DFT results

osmium monosilicide (Pm3̄m); DFT-r2SCAN; bulk density of states at the Fermi level: 0.127 states/(eV atom)
monoclinic gallia, nearest-neighbor Li_Ga–Hᵢ pair, Ga site, CN = 4 (O), d_avg = 1.84 Å, M = 2 μB (q = +1), 1 μB (q = 0); HISS (remark: the host also self-traps holes; such values missed their lab check); vertical emission energy if radiative (hole capture at charge 0): 0.28 eV; vertical photoionization energy (hole release from charge +1): 3.16 eV
amorphous In-Ga-Zn oxide (In:Ga:Zn = 2:3:1), Zn atom (bonded to 5 O; 3.74 Å from the defect) at interstitial H (charge -1; as H on metal; nearest metals Ga at 1.5 Å, Ga at 2.5 Å, Ga at 2.7 Å, In at 2.9 Å and In at 3.2 Å); DFT-r2SCAN (remark: such values missed their lab check; a learned potential made the glass; usually not the lowest form at this charge); quadrupole coupling C_Q of ⁶⁷Zn: 23.1 MHz; field-gradient asymmetry η: 0.62
complexation of aqueous Zr(OH)₄(H₂O)₂ by C₆H₅NO₂ to form Zr(C₆H₄NO₂)(OH)₃(H₂O) plus 2 H₂O, ligand, in any protonation state: picolinate; r2SCAN-D4/SMD//B3LYP-D4 with no outer waters (remark: not checked against measurements, and ωB97M-V/SMD's mean absolute error on binding constants is 9.3 log units); log10 of the equilibrium constant at 25 °C: 8.4
H₂O_ads → OH_ads + H_ads on aluminum-terminated NiAl(100); optB88-vdW//rev-vdW-DF2 (remark: the same calculation in rev-vdW-DF2 missed its lab check); activation barrier from the adsorbed reactant: 0.24 eV; energy of the transition state relative to the gas-phase reactant: -0.63 eV
first transition state for oxidising the Zn-Te bond of the cluster Zn(OH)(H₂O)₂-TeH (modelling ZnTe) with Br₂ in water, 3 further explicit waters, etchant at 1 mol/L, multistep oxidation; at this point: Te-Br forms; ωB97M-V/SMD//B3LYP-D4; Zn-Te Wiberg bond order (bond to the leaving group): 0.41; intrinsic atomic orbital charge on the central Zn: 1.43 e; intrinsic atomic orbital charge on the leaving Te: -0.67 e
(0001)-oriented β-Si₃N₄ with surface concentrations of 6.0 × 10¹⁴ NH₂/cm² and 6.0 × 10¹⁴ NH/cm², surface N atom (bonded to 2 H and Si, and to Zr of the adsorbate; 0.1 Å above the adsorbate-free surface's top heavy atom) beside the adsorbed product of the step N-Zr(NEtMe)3* + NH3 → N-Zr(NH2)(NEtMe)2* + HNEtMe (earlier: Zr(NEtMe)4 binds at N-H and loses NEtMe as HNEtMe), surface coverage 0.67 nm⁻²; r2SCAN+rVV10 (remark: the product may have lower forms); shortest bond length N-H: 1.01 Å; longest bond length N-H: 1.02 Å; bond length N-Si: 1.76 Å; bond length N-Zr (to the adsorbate): 2.61 Å
rhombohedral lanthanum aluminum oxide, Ca_La, spin magnetic moments of 2 and 1 μB in charge states +1 and 0, respectively; HISS (remark: from an extrapolated curve; such values missed their lab check); relaxation energy (charge +1, from the geometry of charge 0): 1.15 eV; Huang Rhys factor (charge +1, from the geometry of charge 0): 32
bare anatase TiO2(101), O atom (in C9H21O3Ti; bonded to C and Ti, and to Ti of the surface; one of 2 alike) of the adsorbed product of the step Ti(OiPr)4 → Ti(OiPr)3* + OiPr*, coverage 0.86 per nm²; PBEsol ΔSCF on r2SCAN+rVV10 geometries (remark: its lab check passed, but had no case like this; the product may have lower forms); core-level O 1s binding energy (from the vacuum level of the adsorbate-free surface, calibrated to one measured line): 537.06 eV; core-level O 1s binding-energy shift (relative to the substrate's own line): 1.39 eV
a-In-Ga-O (cation ratio In:Ga = 2:1), Ga atom (with a share of the trapped electrons; neighbours O at 1.88, 1.90 and 1.94 Å; nearest metal Ga at 2.55 Å; 1.68 Å from the defect) at an O vacancy (charge 0; the missing O was bonded to 2 In and 2 Ga; nearest metals Ga at 1.6 Å, Ga at 1.7 Å, In at 2.6 Å, In at 2.8 Å and Ga at 3.4 Å); LAK ΔSCF on r2SCAN geometries (remark: not checked against measurements; a learned potential made the glass; includes a lasting rearrangement of the glass); core-level Ga 2p binding-energy shift (relative to its element's mean in the defect-free film): 0.04 eV
clean amorphous Al₂O₃ surface, surface O atom (bonded to 3 Al; 1.3 Å below the adsorbate-free surface's top heavy atom) beside intact adsorbed RuCp2, surface coverage 0.90 nm⁻²; r2SCAN+rVV10 (remark: one small patch, and a learned potential made the glass; a bond of the surface opens); shortest bond length O-Al: 1.71 Å; longest bond length O-Al: 2.11 Å
wurtzite ZnO (P63mc), Cr on Zn's site, charge +1, 3 unpaired electrons, no free-carrier scattering, 1e20 defects/cm³, averaged over directions; r2SCAN + T-matrix and Boltzmann transport (remark: this method missed its lab check on dopants that give free carriers; leaves out scattering by the defect's spin or reorientation); lattice thermal conductivity at 300 K (with only the defect's mass change): 47.4 W/(m K)
α-germanium, nearest-neighbor Al_Ge–Liᵢ pair, at the measured lattice, charge 0, C3v symmetry, local vibrational mode: the 3rd highest of 4, 2-fold degenerate; DFT-r2SCAN; share of the mode's kinetic energy (on a Ge 2.55 Å from the defect's Li, the lower in share of 2 such): 0.02
zinc-blende aluminum arsenide, nearest-neighbor Si_Al–V_Al pair, minimum-energy configuration at every charge state; DFT-HSE06 (remark: the spin is unsure; it may have changed its form; not checked against measurements); transition level above the valence band top at -2% biaxial strain in the (001) plane in the most favourable orientation (0/-1): 0.713 eV
MoO₂Cl₂ on CO-precovered Mo(110) (7.1 CO/nm²), supercell area of 1.12 nm²; r2SCAN+rVV10//rev-vdW-DF2 (remark: the same calculation in rev-vdW-DF2 missed its lab check on clean surfaces; it may split as it lands); adsorption energy (negative if bound): -4.28 eV; change in adsorption energy from the clean surface (positive if weaker): 1.29 eV
gas-phase protolysis Mo((CH3)3CN)2Cl2 + N2H4 → Mo((CH3)3CN)2(NH2NH)Cl + HCl; ωB97X-D3(BJ); reaction entropy at 298 K and 1 bar: -30.3 J/(mol K); zero-point contribution to the reaction enthalpy: -10.6 kJ/mol